DFT (r2SCAN) run on SnGe3 (P2/m, No. 10), (100) face, 6.8 Å film, hydrogen-capped finished: distance between the film's outermost nuclei other than H = 4.255 Å, shortest distance between two atoms other than H = 2.440 Å
hybrid DFT (HSE06) run on SiSn (P-3m1, No. 164), (10-10) face, 3.7 Å film, hydrogen-capped finished: distance between the film's outermost nuclei other than H = 2.475 Å, shortest distance between two atoms other than H = 2.329 Å